First-principles data

| compound | system | theory | remark | log10(kf/s⁻¹) at 200 °C | log10(kf/s⁻¹) at 300 °C | log10(kf/s⁻¹) at 400 °C |
|---|---|---|---|---|---|---|
| reaction Ru(dmbd)(CO)3* → Ru(dmbd)(CO)2* + CO* on Ru(10-15) precovered with 5.9 NH per nm² | 1.69 nm² cell, dmbd: 2,3-dimethylbutadiene | harmonic transition-state theory on r2SCAN+rVV10//rev-vdW-DF2 | the same calculation in rev-vdW-DF2 missed its lab check on clean surfaces' barriers; the layer rearranges into a higher form than its reference, and a lower one may exist; an adsorbed state may be short-lived; the barrier may be far too high, as the path may not begin at the reactant's lowest pose; the search may have missed a lower arrangement of the layer; the barrier may be far too high, as the top wasn't joined to the reactant; no saddle, as the path falls straight to the products; may be too fast, as any rise to the separated fragments isn't counted | 7.4 | 8.5 | 9.3 |